Calculated properties

r2SCAN+rVV10 gives RuCaNaCl<sub>6</sub> (space group No. 163) a number of electrons in occupied 4d states per Ru atom of 6.5, a VBM-referenced center of mass of the occupied Ru 4d partial DOS of -2.29 eV, a number of electrons in occupied 3p states per Cl atom of 5.5 and a VBM-referenced center of mass of the occupied Cl 3p partial DOS of -3.21 eV.